DFT results

- bond cleavage in CHCHCHCHC* to yield CHCHCHC* and CH* on the Si-terminated HfSi(210) slab (bulk cell with b < c < a): rev-vdW-DF2 (remark: the barrier may be too low, as DFT didn't follow the whole path) d_TS(C–C) of the breaking bond 2.24 Å, transition-state imaginary-mode wavenumber with immobile slab atoms, sign dropped 250 cm⁻¹, net adsorbate charge at the transition state from Bader analysis -3.37 e, zero-point energy contribution to the forward activation barrier -0.08 eV
- bilayer of WSiGeN4 (N-Ge-N-W-N-Si-N from the bottom) on MoSi2N4 in AbBcBbA CaAbAaC stacking, sites lettered from the bottom, anions in capitals, strained to a common lattice: LDA (remark: not checked against measurements) E_v vs. top-surface vacuum level -4.993 eV, energy of the conduction band bottom with the top-side vacuum level set to zero -3.480 eV
- SiO₂ on pseudomorphic Si₀.₇₅Ge₀.₂₅(001) with the in-plane lattice constant of Si, Si dangling bond (backed by two Si and one Ge, a model of the Pb1 centre) with added Br near the interface, 1.0 Å into the Si0.75Ge0.25 from interface 1: r²SCAN (remark: one site in one model; shallow levels aren't counted; a lower structure may be missing; its depth differs with its charge) stable charge state across the Si₀.₇₅Ge₀.₂₅ band gap 0.00 e
- HZO (HfZrO₄) [Pc], aluminum on the hafnium site complexed with silicon on the hafnium site, polar orthorhombic phase, Hf and Zr in alternate (001) planes, charge -1: r²SCAN q_Bader(O) for one atom at 2.8 Å from the defect center (maximum over the 3 site types there) -1.27 e, net Bader charge of one zirconium atom located 3.0 Å from the centre of the defect 2.66 e, net Bader charge of one oxygen atom located 3.2 Å from the centre of the defect -1.43 e, net Bader charge of one oxygen atom located 3.4 Å from the centre of the defect -1.40 e, net Bader charge of one oxygen atom located 3.5 Å from the centre of the defect -1.29 e, net Bader charge of one zirconium atom located 4.3 Å from the centre of the defect 2.66 e
- 2H-MoS2 [P63/mmc], Cl on S's site next to O on S's site, 2H polytype, at the measured lattice, charge +1, C3v symmetry, local vibrational mode: the 2nd highest of 3, 2-fold degenerate: r²SCAN isotopic shift in harmonic frequency when the defect's ¹⁶O is replaced by ¹⁸O -25.2 cm⁻¹
- Al₄Sb₃As [P4̄3m], boron interstitial defect, an ordered alloy: DD-RSH-CAM (remark: a lower state may be missing; spin-orbit coupling matters here, and is left out; a charge may not be stable; this method missed its lab check) ε(+/0) − E_v 1.01 eV, E_c − ε(+/0) 0.46 eV, ε(0/−) − E_v 1.07 eV, E_c − ε(0/−) 0.41 eV
- amorphous indium zinc oxide with an atomic In:Zn ratio of 2:1, In atom (neighbours O at 2.12, 2.13, 2.15 and 2.18 Å; H at 1.79 Å; nearest metal Zn at 3.09 Å; 1.79 Å from the defect) at an O vacancy holding one H (charge +1; as H on metal; the missing O was bonded to 2 In and 1 Zn; nearest metals Zn at 1.8 Å, In at 2.1 Å, In at 2.6 Å, In at 3.7 Å and Zn at 3.8 Å): LAK on r²SCAN geometries (remark: such values missed their lab check, which had only other elements; a learned potential made the glass; includes a lasting rearrangement of the glass) quadrupole coupling constant C_Q of ¹¹⁵In 214 MHz, EFG asymmetry parameter η 0.84
- wet-etch step in which aqueous OH⁻ breaks the Si-O bond of the SiO₂ cluster model SiF₃-OSi(OH)₃, 1 further explicit water, etchant at 1 mol/L, associative path: LC-ωPBE-D3(BJ)/SMD//B3LYP-D4 (remark: this method missed its lab check; with so few waters the separated reactants lie too high, so the etchant seems too reactive) relative Gibbs energy of the pre-reactive complex (25 °C, separated reactants as zero) -37.9 kJ/mol, G(TS1) − G(separated reactants) for Si–O bond formation with H transfer at 25 °C -31.4 kJ/mol, relative free energy ΔG of the adduct IM1 at 25 °C (separated reactants taken as zero) -112.6 kJ/mol, G(TS2) − ΣG(isolated reactants) for the Si–O bond-forming step at 25 °C -80.9 kJ/mol, relative Gibbs energy of the adduct INT2 (25 °C, separated reactants as zero) -79.8 kJ/mol, Gibbs free energy change from the isolated reactants to the third transition state (coupled Si-O cleavage and H transfer) at 25 °C -25.8 kJ/mol
- amorphous HfAl2O5, one N2 molecule, at one cell's lowest site, centred 0.67 Å from the nearest atom of the undisturbed glass, closest contact N to Al 2.02 Å, at rest: r²SCAN+rVV10 (remark: a learned potential made the glass; bonds of the glass change; for the intact gas, which may also react with the glass) net AIM charge on the molecule -0.18 e, bond length of the molecule 1.115 Å, maximum displacement d_max of any glass atom 2.80 Å, strain energy stored in the glass 0.49 eV, host distortion energy retained after the gas is removed 0.14 eV
- atomic H adsorbed on Si-terminated Mo3Si(110) precovered with 3.7 N(CH3)2 per nm², 1.35 nm² cell: rev-vdW-DF2 (remark: this method missed its lab check on clean surfaces; the search may have missed a lower arrangement of the layer) reaction energy of formation from gaseous H₂ -0.12 eV, shift in adsorption energy vs. the clean surface (positive if weaker) -0.03 eV
- cassiterite (tin dioxide), niobium on the tin site, in its lowest form at each charge: HSE06 (remark: not checked against measurements) P_min (q = +1, E_F at VBM), lowest principal value of the elastic dipole tensor P_ij (P > 0 for expansion) -5.4 eV, intermediate principal component of the defect elastic dipole in charge state +1, Fermi energy at the valence-band maximum, positive for a defect that expands the host -4.2 eV, largest principal elastic dipole component, q = +1, Fermi level referenced to and set at the VBM (positive sign for lattice dilation) -0.6 eV
- wet-etch step in which aqueous H₂F₃⁻ breaks the Si-O bond of the SiO₂ cluster model Si(OSiH₃)(OH)₂-OH, 3 further explicit waters, etchant at 1 mol/L, associative path: ωB97M-V/SMD//B3LYP-D4 (remark: this method missed its lab check) maximum Gibbs energy rise from the reactants or any minimum to a later transition state at 25 °C 45.4 kJ/mol, decadic logarithm of the Eyring–Polanyi rate per bond in s⁻¹ at 25 °C with etchant at 1 mol dm⁻³ 4.8, log_10 of the second-order transition-state theory rate constant per bond in M⁻¹ s⁻¹ (25 °C, dilute limit) 4.8
- bare NiAl(110) surface, ordered monolayer of the phosphonic acid C18H39O3P (R-PO(OH)2 → RPO3* + H2, R = octadecyl), 3.46 molecules per nm², 2 per cell: r²SCAN+rVV10 on rev-vdW-DF2 geometries (remark: this kind of calculation missed its lab check; such changes were mostly too negative; the molecules pull a cation off the surface, and may etch it) ΔΦ -1.81 eV
- a-InGaZnO₄ surface at a coverage of 6.9 OH/nm², band of the O-H stretch of OH bonded to Ga (2 modes per cell) at the reacting site before the step O-H* + O-AlCl2* → (O)2AlCl* + HCl (earlier: AlCl3 monomer binds at O-H and loses Cl as HCl), 1.2 nm² cell: rev-vdW-DF2 (remark: one small patch, and a learned potential made the glass; other bonds also changed, which the equation doesn't show) average interatomic distance in the bonds that stretch 0.973 Å
- HfO₂/SiO₂ gate stack on Si(001), Si atom (bonded to 4 O at 1.60 to 1.63 Å; 3.9 Å from the defect's centre; 1.7 Å into the amorphous SiO2 from the SiO2/HfO2 interface nearest the channel's upper face) at interstitial O (charge 0; 1.1 Å into the amorphous SiO2 from the Si/SiO2 interface at the channel's upper face) in a stack: HSE06 ΔSCF (remark: atoms' shifts narrowly missed their lab check; one small model of the interface; atoms move off their sites; the frozen core made Si's shifts 12% too large in test molecules; includes this model's interface dipole) Si 2p binding energy shift with respect to the average in the interior of defect-free silicon 3.34 eV
- β-Si₃N₄(101̄0) (4.5 NH₂/nm², 4.5 NH/nm²) after uptake of 4.5 HF/nm², 1.32 nm² cell: r²SCAN+rVV10 mean Bader charge before modification of surface Si bonded to 1 F of the added atoms 3.21 e, mean net atomic charge (Bader) after modification, surface Si with 1 added F neighbors 3.26 e, d_bb(Si–N), mean over intact back bonds, before modification, surface Si bonded to 1 added F 1.733 Å, mean bond distance from surface Si carrying 1 added F to its back-bonded N neighbors, intact bonds, after modification 1.715 Å